Simulation summary

Task: estimate the r2SCAN+U result for interstitial O in Gd2FeSbO7 [Imma].
Answer: binding energy of one added O atom -1.00 eV, volume that one added O atom takes up 10.3 Å³, change of the cell's net moment with one O atom added 0.00 μB and size of the change of volume on adding one O atom 10.3 Å³

Q: What does DFT (r2SCAN) give for O_i in Sr5Nb2O10 [C2]?
A: The binding energy of one added O atom is 0.59 eV, the volume that one added O atom takes up is 3.5 Å³ and the change of the cell's net moment with one O atom added is 0.00 μB.

Q: What does r2SCAN+U give for O_i in yttrium manganite (YMnO3) [P6_3cm]?
A: The binding energy of one added O atom is 0.36 eV, the volume that one added O atom takes up is 0.5 Å³ and the change of the cell's net moment with one O atom added is 0.00 μB.

Q: What does DFT (r2SCAN) give for O_i in gamma-dicalcium silicate?
A: The binding energy of one added O atom is -1.09 eV, the volume that one added O atom takes up is 7.4 Å³ and the change of the cell's net moment with one O atom added is 0.00 μB.

Q: What does DFT (r2SCAN) give for O_i in Rb2Ba22Si8O39 [P4/m] (remark: may include the filling of a band)?
A: The binding energy of one added O atom is 0.56 eV.

Q: What does r2SCAN+U give for O_i in SrNi4O8 [R-3m]?
A: The binding energy of one added O atom is -0.21 eV, the volume that one added O atom takes up is 2.5 Å³, the change of the cell's net moment with one O atom added is 0.00 μB and the size of the change of volume on adding one O atom is 2.5 Å³.

Task: estimate the DFT (r2SCAN) result for O_i in Ba4Sm2Cu5TaO14 [P4/mbm] (remark: 4f moments left out).
Answer: binding energy of one added O atom 1.15 eV, volume that one added O atom takes up 0.1 Å³, change of the cell's net moment with one O atom added 0.00 μB and size of the change of volume on adding one O atom 0.1 Å³

Q: What does DFT (r2SCAN) give for O_i in CrB-type niobium monoboride?
A: The binding energy of one added O atom is 0.14 eV and the volume that one added O atom takes up is 9.9 Å³.